1. isolated slab with 6 metal-atom layers built from bulk P21/c ZrO2 in the (001) orientation, ε_xx = ε_yy = -3%, clean slab: HSE06 on r2SCAN+rVV10 geometries (remark: not checked against measurements) surface formation energy (mean of both faces, relative to the equally strained crystal) 1.3 J/m^2, excess energy over the strain-free bulk monoclinic polymorph (P21/c) 422.3 meV per cation, E_bulk(parent crystal, same strain) − E_bulk(monoclinic P21/c, unstrained) 71.5 meV per cation, absolute difference in E_vac between the top and bottom surfaces 0.00 eV
2. isolated slab with 5 metal-atom layers built from bulk P21/c HfO2 in the (-111) orientation, adsorbate-free (1 × 2) surface unit cell: r2SCAN on r2SCAN+rVV10 geometries (remark: not checked against measurements) surface formation energy (mean of both faces) 1.3 J/m^2, energy with respect to the bulk monoclinic (P21/c) phase 343.2 meV per cation, absolute difference in E_vac between the top and bottom surfaces 0.00 eV
3. free-standing (110) slab of tetragonal (P42/nmc) Hf0.5Zr0.5O2 with 6 cation layers, indexing cell: 3.6 × 3.6 × 5.2 Å, cation order: alternating Hf/Zr planes, H2O coverage: 4 per 26 Å² cell on each face: r2SCAN on r2SCAN+rVV10 geometries (remark: the same calculation in r2SCAN+rVV10 missed its lab check) surface formation energy (mean of both faces, relative to the crystal and free H2O at 0 K) -1.1 J/m^2, adsorption energy per H2O relative to the bare film (negative if favorable) -1.224 eV